Computed values

Carbon replacing silicon (CSi) in low quartz (SiO2) (charge +1, spin 1/2, about C1 symmetry, nucleus: O with 1 Si at 1.66 Å, with the most spin) was studied in HSE, where its ¹⁷O hyperfine coupling (A_xx + A_yy + A_zz)/3 equals -39.0 MHz, its A_dip(¹⁷O) (A∥ = A_iso + 2A_dip) equals -135 MHz, its oxygen-17 quadrupole coupling constant (QCC) equals -15.9 MHz, its asymmetry parameter η equals 0.47, its spin density integrated over the atom's Voronoi cell equals 0.931 electrons and its PAW-sphere s spin population of the atom equals 0.012 electrons.
Copper replacing zirconium (CuZr) in monoclinic ZrO2 [P21/c] (charge +2, spin 3/2, about C1 symmetry, nucleus: O with 2 Zr at 2.08 to 2.11 Å and 1 O at 2.28 Å, 2.73 Å from the atom with the most spin) was studied in r2SCAN on HSE06 geometries (remark: a lower, rearranged state exists; the ground state is unsure; in a test radical the isotropic part was over 25% off the all-electron value), where its ¹⁷O hyperfine coupling (A_xx + A_yy + A_zz)/3 equals -28.9 MHz and its A_dip(¹⁷O) (A∥ = A_iso + 2A_dip) equals -35.4 MHz.
Manganese replacing gallium (MnGa) in InGaZnO4 [P2/m] (Ga and Zn ordered in rows, charge +1, spin 3/2, about Cs symmetry, nucleus: O with 1 Mn at 1.85 Å, 1 Ga at 1.90 Å and 1 Zn at 2.07 Å, 1.85 Å from the atom with the most spin, mean of 2 alike) was studied in DD-PBE0 on HSE06 geometries, where its ¹⁷O hyperfine coupling (A_xx + A_yy + A_zz)/3 equals -10.6 MHz, its A_dip(¹⁷O) (A∥ = A_iso + 2A_dip) equals 4.54 MHz, its oxygen-17 quadrupole coupling constant (QCC) equals 5.81 MHz and its spin density integrated over the atom's Voronoi cell equals 0.038 electrons.
Within DD-PBE0 on HSE06 geometries, an oxygen–oxygen defect pair (O_{i}–O_{i}) in ordered Hf0.5Zr0.5O2 [Pc] (polar orthorhombic phase, Hf and Zr in alternate (001) planes, charge +1, spin 1/2, about C1 symmetry, nucleus: O with 1 O at 1.32 Å, 1 Zr at 2.18 Å and 1 Hf at 2.19 Å, part of the defect and with the most spin) (remark: this charge is never the stable one) is found to have a ¹⁷O hyperfine coupling (A_xx + A_yy + A_zz)/3 of -41.7 MHz, an A_dip(¹⁷O) (A∥ = A_iso + 2A_dip) of -91.6 MHz and a spin density integrated over the atom's Voronoi cell of 0.504 electrons.
A hydrogen interstitial defect (H_{i}) in alpha-quartz GeO2 [P3121] (charge 0, spin 1/2, about C1 symmetry, nucleus: O with 2 Ge at 1.74 to 1.82 Å, 1.82 Å from the atom with the most spin) was studied in DD-PBE0 on HSE06 geometries (remark: this charge is never the stable one), where its ¹⁷O hyperfine coupling (A_xx + A_yy + A_zz)/3 equals -79.6 MHz, its A_dip(¹⁷O) (A∥ = A_iso + 2A_dip) equals -29.0 MHz and its spin density integrated over the atom's Voronoi cell equals 0.167 electrons.
Within r2SCAN on HSE06 geometries, a nitrogen interstitial defect (N_{i}) in cubic In2O3 (charge 0, spin 1/2, about C1 symmetry, nucleus: O with 1 N at 1.34 Å and 2 In at 2.07 to 2.34 Å, part of the defect, 1.34 Å from the atom with the most spin) (remark: in a test radical the isotropic part was over 25% off the all-electron value) is found to have a ¹⁷O hyperfine coupling (A_xx + A_yy + A_zz)/3 of -50.4 MHz and an A_dip(¹⁷O) (A∥ = A_iso + 2A_dip) of -60.4 MHz.
Copper replacing aluminum (CuAl) in alpha-Al2O3 [R-3c] (charge +1, spin 1/2, about C1 symmetry, nucleus: O with 3 Al at 1.87 to 1.99 Å and 1 Cu at 1.92 Å, 1.92 Å from the atom with the most spin) was studied in r2SCAN on HSE06 geometries (remark: in a test radical the isotropic part was over 25% off the all-electron value), where its ¹⁷O hyperfine coupling (A_xx + A_yy + A_zz)/3 equals -38.7 MHz and its A_dip(¹⁷O) (A∥ = A_iso + 2A_dip) equals -18.8 MHz.
Within DD-PBE0 on HSE06 geometries, an iron interstitial defect (Fe_{i}) in monoclinic HfO2 (charge +2, spin 2, about Ci symmetry, nucleus: O with 1 Fe at 1.94 Å and 3 Hf at 2.16 to 2.21 Å, 1.94 Å from the atom with the most spin, mean of 2 alike) is found to have a ¹⁷O hyperfine coupling (A_xx + A_yy + A_zz)/3 of -11.0 MHz, an A_dip(¹⁷O) (A∥ = A_iso + 2A_dip) of -1.60 MHz, an oxygen-17 quadrupole coupling constant (QCC) of 1.97 MHz and a spin density integrated over the atom's Voronoi cell of 0.099 electrons.
Within r2SCAN on HSE06 geometries, a nitrogen–hydrogen defect pair (N_{O}–H_{i}) in monoclinic Ga2O3 (charge +1, spin 1/2, on the O site with 3 Ga at a mean 1.87 Å, about C1 symmetry, nucleus: O with 3 Ga at 1.84 to 1.96 Å, 2.68 Å from the atom with the most spin) (remark: this charge is never the stable one; in a test radical the isotropic part was over 25% off the all-electron value) is found to have a ¹⁷O hyperfine coupling (A_xx + A_yy + A_zz)/3 of -23.5 MHz and an A_dip(¹⁷O) (A∥ = A_iso + 2A_dip) of -10.6 MHz.
Phosphorus replacing oxygen (PO) in B4 ZnO (charge 0, spin 1/2, about C1 symmetry, nucleus: O with 4 Zn at 1.97 to 1.98 Å, 3.22 Å from the atom with the most spin) was studied in PBEsol on HSE06 geometries, where its ¹⁷O hyperfine coupling (A_xx + A_yy + A_zz)/3 equals -19.1 MHz, its A_dip(¹⁷O) (A∥ = A_iso + 2A_dip) equals -10.7 MHz, its oxygen-17 quadrupole coupling constant (QCC) equals -0.71 MHz and its spin density integrated over the atom's Voronoi cell equals 0.070 electrons.
A fluorine–hydrogen defect pair (F_{O}–H_{i}) in Si2N2O [Cmc21] (charge -1, spin 1/2, about Cs symmetry, nucleus: O with 2 Si at 1.63 Å, 3.66 Å from the atom with the most spin) was studied in HSE (remark: this charge is never the stable one), where its ¹⁷O hyperfine coupling (A_xx + A_yy + A_zz)/3 equals -3.59 MHz, its A_dip(¹⁷O) (A∥ = A_iso + 2A_dip) equals -1.68 MHz, its oxygen-17 quadrupole coupling constant (QCC) equals -5.08 MHz, its asymmetry parameter η equals 0.13, its spin density integrated over the atom's Voronoi cell equals 0.009 electrons and its p-projected spin magnetization within the atom's PAW sphere equals 0.007 electrons.
Gallium replacing titanium (GaTi) in rutile TiO2 (charge 0, spin 1/2, about C1 symmetry, nucleus: O with 3 Ti at 1.92 to 2.04 Å, 2.74 Å from the atom with the most spin, mean of 2 alike) was studied in PBEsol on HSE06 geometries, where its ¹⁷O hyperfine coupling (A_xx + A_yy + A_zz)/3 equals -2.36 MHz, its A_dip(¹⁷O) (A∥ = A_iso + 2A_dip) equals -5.49 MHz, its oxygen-17 quadrupole coupling constant (QCC) equals 1.13 MHz and its spin density integrated over the atom's Voronoi cell equals 0.034 electrons.
N on O's site in cubic Y2O3 [Ia-3] (charge 0, spin 1/2, about C1 symmetry, nucleus: O with 4 Y at 2.26 to 2.33 Å, 3.04 Å from the atom with the most spin) was studied in DD-PBE0 on HSE06 geometries, where its ¹⁷O hyperfine coupling (A_xx + A_yy + A_zz)/3 equals -8.69 MHz, its A_dip(¹⁷O) (A∥ = A_iso + 2A_dip) equals -4.49 MHz, its oxygen-17 quadrupole coupling constant (QCC) equals 0.65 MHz and its spin density integrated over the atom's Voronoi cell equals 0.026 electrons.
A vacancy–hydrogen defect pair (V_{Sn}–H_{i}) in rutile SnO2 (charge -2, spin 1/2, about C1 symmetry, nucleus: O with 2 Sn at 2.07 to 2.10 Å, with the most spin) was studied in HSE, where its ¹⁷O hyperfine coupling (A_xx + A_yy + A_zz)/3 equals -50.0 MHz, its A_dip(¹⁷O) (A∥ = A_iso + 2A_dip) equals -134 MHz, its oxygen-17 quadrupole coupling constant (QCC) equals -14.3 MHz, its asymmetry parameter η equals 0.68, its spin density integrated over the atom's Voronoi cell equals 0.915 electrons and its PAW-sphere s spin population of the atom equals 0.013 electrons.
Within PBEsol on HSE06 geometries, a nitrogen–vacancy defect pair (NO–VMg) in periclase (MgO) (charge -2, spin 1/2, about C4v symmetry, nucleus: O with 6 Mg at 2.07 to 2.13 Å, 3.01 Å from the atom with the most spin, mean of 4 alike) is found to have a ¹⁷O hyperfine coupling (A_xx + A_yy + A_zz)/3 of 1.98 MHz, an A_dip(¹⁷O) (A∥ = A_iso + 2A_dip) of -0.16 MHz, an oxygen-17 quadrupole coupling constant (QCC) of 0.36 MHz and a spin density integrated over the atom's Voronoi cell of -0.002 electrons.